DFT results

Task: estimate the HSE06 ΔSCF on r2SCAN+rVV10 geometries result for a surface Hf atom (bonded to 6 O, and to Co of the adsorbate; 1.1 Å below the adsorbate-free surface's top heavy atom) beside intact adsorbed CoCp(CO)2 on clean (-111) face of HfO2 in the monoclinic phase (at a coverage of 0.76/nm²) (remark: its lab check passed, but had no case like this; less sure, as electrons probably drifted into a level that the hole pulls down; less sure for a transition metal in a compound).
Answer: XPS chemical shift of Hf 4f7/2 from the substrate component 0.04 eV